First-principles data

Mo(110)-(2×1) with 0.5 ML of O in threefold hollow sites, surface Mo atom (bonded to H, O and 10 Mo; 1.1 Å below the adsorbate-free surface's top heavy atom) beside reacted acetylacetone (enol) (split into C5H7O2 (on Mo) and H (on Mo)), coverage 0.89 × 10¹⁴ cm⁻² by RPBE ΔSCF on r2SCAN+rVV10 geometries (remark: its lab check passed, but had no case like this; other products may be lower) => Fermi-referenced Mo 3d5/2 XPS binding energy calibrated to a single measured peak 228.08 eV, ΔEB(Mo 3d5/2) relative to the substrate line 0.19 eV